With rVV10, we obtain for a sheet of rhombohedral CdCl₂ (cadmium chloride) (R3̄m) (3 monolayers) (remark: doubtful) a hole mass (harmonic mean over directions) of 4.545 m_e.
With DFT (PBE), we obtain for the (11-20) surface of CoNiAl (P3m1) (3.9 Å film) a surface energy of 2.14 J/m².
Calculations on the (11-20) surface of CdZn4S4Se (R3m) (5.8 Å film) with DFT (PBEsol) yield a calculated smallest direct gap of 2.117 eV.
With r2SCAN meta-GGA, we obtain for monoclinic PtPd₃Ge₂Si₂ (Pm) a density of states within about 0.4 eV of the Fermi level of 0.248 states/eV per atom.
With DFT (PBEsol), we obtain for a (100) slab of tetragonal CeAgSb₂ (cerium silver antimonide) (P4/nmm) (6.5-Å-thick slab) a net moment of 0.12 μB per atom.
With DFT (PBEsol), we obtain for rhombohedral InAlZnO₄ (indium aluminum zinc oxide) (R3m) a lattice constant a of 3.259 Å, a lattice constant c of 25.66 Å, a density of 5.725 g/cm³, a mean distance to the nearest neighbour of 1.948 Å and a mean distance from Al to its 5 nearest neighbours of 1.882 Å.
With DFT (PBE), we obtain for a C_As center in WC-type TaAs (doped with 25% carbon and biaxially strained by +1.5% in the (0001) plane) a lattice constant a of 3.468 Å, a lattice constant c of 3.284 Å, a mean distance from the doped site to its 6 nearest neighbours of 2.479 Å and a change in volume per atom of -4.687 %.
With PBEsol+U, we obtain for a (112̄0) slab of hexagonal TiO (titanium oxide) (P6̄m2) (8.4-Å-thick slab) a calculated band gap of 0.00 eV.
With DFT (PBE), we obtain for the trigonal SnSiC₂(112̄0) surface (P3m1) (8.4-Å-thick slab) a mean distance to the nearest neighbour of 1.956 Å, a distance between the film's outermost nuclei of 7.379 Å and a shortest distance between two atoms of 1.753 Å.
Calculations on orthorhombic HfSO₅ (Pnma) with HSE06@PBE yield a calculated band gap of 6.11 eV.
With r2SCAN meta-GGA, we obtain for a (112̄0) slab of hexagonal PbS (lead sulfide) (P6₃mc) (8.2-Å-thick slab) a surface energy of 0.32 J/m².
With DFT (PBE), we obtain for hexagonal Sr₆AlGaN₆ (strontium aluminum gallium nitride) (P6̄) a mean electron mass of 0.19 electron masses.
With r2SCAN meta-GGA, we obtain for a neutral Mg vacancy (site 2 of 2) in Mg2TiGeO6 (R3) (40-atom cell) a net spin moment of the cell of 2 μB and a largest spin moment on one atom of 0.326 μB.
Calculations on the orthorhombic PdNiGeSi(100) surface (Pmn2₁) (5.2-Å-thick slab) with DFT (PBEsol) yield a surface energy of 1.56 J/m².
With GLLB-SC, we obtain for a sheet of 2H-MoTe₂ (number of layers: 1) a mean electron mass of 0.56 electron masses.
Calculations on the (110) surface of CsCl-type LiAg (Pm-3m) (17.6 Å film) with DFT (PBE) (remark: doubtful) yield a density of states within about 0.2 eV of the Fermi level of 0.331 states/eV per atom.
With DFT (PBEsol), we obtain for a S_Cl center in a sheet of ZrCl (zirconium chloride) (x_S = 12.5%) a density of states within about 0.4 eV of the Fermi level of 0.233 states/eV per atom.
Calculations on C substituting for N (site 5 of 8) in Ge3Si3N8 (Cc) (1 in 16) with DFT (PBEsol) yield a substitution energy of 3.34 eV.
With DFT (PBE), we obtain for a neutral Vac_N center (site 3 of 3) in orthorhombic Sc₃InN₄ (scandium indium nitride) (Pmmm) (32-atom cell, chemical potentials of the pure elements) a defect formation energy of 2.14 eV.
Calculations on monoclinic Cd₄Mg₂Zn₂Se₃Te₅ (Pm) with PW91 yield a hole mass (harmonic mean over directions) of 0.236 m_e.
Calculations on the rhombohedral Ni-Fe compound NiFe(101̄1) surface (R3̄m) (8.5-Å-thick slab) with r2SCAN meta-GGA yield a density of states within about 0.2 eV of the Fermi level of 0.803 states/eV per atom, a spin polarisation near the Fermi level of -66.78 % and a largest spin moment on one atom of 2.968 μB.
With DFT (PBE), we obtain for a (110) slab of tetragonal MoCrB₂ (molybdenum chromium boride) (I4₁md) (5.4-Å-thick slab) (remark: doubtful) a density of states within about 0.2 eV of the Fermi level of 0.695 states/eV per atom.
Calculations on monoclinic Ti₄CoIrNi₂Si₄ (Pm) with revPBE (remark: doubtful: it includes the strain energy of another functional's geometry) yield an energy of mixing from Ti2IrNiSi2 and Ti2CoNiSi2 in the P21/m structure of 0.570 meV/atom.
Calculations on a sheet of rhombohedral TiGaCl₆ (titanium gallium chloride) (R3) (2 monolayers) with DFT-LDA yield an ionization potential of 5.64 eV.